1. Ga dangling bond (backed by three N) with added Cl near the interface of SiO2 on the polar faces of GaN, Ga-face GaN(0001)/SiO₂, interface no. 1, 0.7 Å on the GaN side: r²SCAN (remark: one site in one model; one charge is only metastable; a lower structure may be missing; the passivant also bonds to other atoms; the passivant doesn't stay bonded at the defect; the defect moves or rebonds away from this site; the same calculation in HSE06 missed its lab check) energy of the +2/+1 transition level relative to the valence-band edge of GaN -0.49 eV, energy of the +2/0 transition level relative to the valence-band edge of GaN -0.40 eV
2. H interstitial near where Al₂O₃ meets the (0001) face of GaN, depth 3.7 Å in amorphous Al₂O₃ from interface 1 (Ga-polar (0001) GaN/a-Al₂O₃), q = +1: bonded to 1 O, q = -1: bonded to 1 Al: TASK (remark: one site in one model; its depth differs with its charge; the same calculation in HSE06 missed its lab check) energy of the +1/-1 transition level relative to the valence-band edge of GaN 2.37 eV